Task: estimate the RPBE-D3//r2SCAN+rVV10 result for WF6 adsorbed on aminated monoclinic HfO2(001), with 3.8 bridging NH2 and 3.8 bridging OH per nm² (molecular adsorption, coverage 0.95 nm⁻²) (remark: not checked against measurements; the surface is metastable, as it has a lower form; at best metastable, as a reacted form is lower in r2SCAN+rVV10).
Answer: adsorption energy (negative if bound) -0.51 eV

Q: What does rev-vdW-DF2//r2SCAN+rVV10 give for clean amorphous Al2O3 with adsorbed NH3 (molecular adsorption, coverage 0.90 nm⁻²) (remark: not checked against measurements; one small patch, and a learned potential made the glass)?
A: The adsorption energy (negative if bound) is -1.49 eV.

Task: estimate the rev-vdW-DF2//r2SCAN+rVV10 result for Ti(NMe2)4 adsorbed on Si(100)-(2×1), with one OH and one H on each dimer, and every OH on the same side of the row (molecular adsorption, coverage 0.85 nm⁻²) (remark: not checked against measurements).
Answer: adsorption energy (negative if bound) -0.85 eV

Q: What does rev-vdW-DF2//r2SCAN+rVV10 give for atomic N adsorbed on α-cristobalite SiO2(101) with 4.9 Si-CH3 per nm² (adsorbate density 0.61 nm^-2) (remark: not checked against measurements; at best metastable, as a reacted form is lower in r2SCAN+rVV10)?
A: The adsorption energy (negative if bound) is -0.10 eV and the adsorption energy (against half a free N2 molecule) is 5.06 eV.

Task: estimate the r2SCAN+rVV10//rev-vdW-DF2 result for CO2 adsorbed on Ru(0001) with an O precoverage of 9.8 nm⁻² (slab area 1.02 × 10⁻¹⁴ cm² per cell) (remark: the same calculation in rev-vdW-DF2 missed its lab check on clean surfaces).
Answer: adsorption energy (negative if bound) -0.29 eV

Task: estimate the r2SCAN+rVV10//rev-vdW-DF2 result for MoO2(acac)2 adsorbed on Mo(110) precovered with 11.4 Si per nm² (1.75 nm² cell, acac: acetylacetonate) (remark: the same calculation in rev-vdW-DF2 missed its lab check on clean surfaces).
Answer: adsorption energy (negative if bound) -3.90 eV

Task: estimate the rev-vdW-DF2//r2SCAN+rVV10 result for HfCl4 on the clean bixbyite In2O3(111) surface (molecular adsorption, coverage 0.56 nm⁻²) (remark: not checked against measurements; partly dissociated, with a bond stretched by over 18%; at best metastable, as a reacted form is lower in r2SCAN+rVV10).
Answer: adsorption energy (negative if bound) -2.38 eV

Q: What does r2SCAN+rVV10 give for SOCl2 adsorbed on hydroxylated anatase TiO2(001), with 4.7 terminal OH per nm² (coverage 0.78 per nm², intact) (remark: not checked against measurements; the real surface's reconstruction is left out)?
A: The adsorption energy (negative if bound) is -0.57 eV.